Computed values

We ran HSE06 hybrid DFT on rhombohedral C60 polymer (carbon) and found that its calculated band gap Eg is 1.3 eV. When C (diamond, Fd-3m) is measured, the band gap is 5.45 eV (298 K). We ran r2SCAN+rVV10 on In₂Mg₃Sc₃ (space group R3m) and found that its calculated band gap Eg is 0.0 eV. When MgAg₂GeTe₄ (space group I-4) is calculated with HSE06 hybrid DFT, the calculated band gap Eg is 1.1 eV. When Nd₅LiS₈ (space group I-4) is calculated with HSE06 hybrid DFT (remark: 4f levels left out), the calculated band gap Eg is 2.7 eV.